First-principles data

Crystal & Symmetry & Theory & Result \\
\hline
orthorhombic KMnCl$_3$ (potassium manganese chloride) & #62 & DFT (r2SCAN) & cell volume per atom 24.4 A^3/atom \\
hexagonal BaInGa & #194 & DFT (r2SCAN) & E$_f$ -0.57 eV per atom \\
orthorhombic MgV$_2$O$_3$ & #71 & r²SCAN+U & E$_f$ -2.43 eV per atom \\
monoclinic Zn$_3$(BO$_3$)$_2$ (zinc orthoborate) & #5 & r²SCAN+U & E$_f$ -2.12 eV per atom \\
hexagonal GdPd$_2$Ga$_3$ & #191 & DFT (r2SCAN) & largest site-resolved magnetic moment 7.09 Bohr magnetons; magnetization 0.00 T; abs((N_↑ − N_↓)/(N_↑ + N_↓)) at E$_F$ 0.0 %; energy gain of the FM state over the most stable alternative spin configuration -3 meV per magnetic atom \\
PbPtF6 & R-3 & DD-r²SCANH with spin-orbit coupling & calculated VBM–CBM gap 5.37 eV \\
tetragonal ZnPS$_3$ & #80 & hybrid DFT (HSE06) & calculated smallest valence-to-conduction band separation at the same k-point 4.03 eV \\
LaTaO4 & C2/c & DFT (PBE) & E$_f$ -3.23 eV per atom \\
CsBrCl2 & Pa-3 & r²SCAN+rVV10 & E$_f$ -1.30 eV per atom \\
triclinic K$_3$RuO$_4$ & #2 & DFT (r2SCAN) & net magnetic moment μ 0.00 μB/atom \\
orthorhombic CaPdIn$_2$ & #63 & DFT (r2SCAN) & E$_f$ -0.71 eV per atom \\
rhombohedral AgRhSe$_2$ & #166 & DFT (r2SCAN) & net magnetic moment μ 0.00 μB/atom \\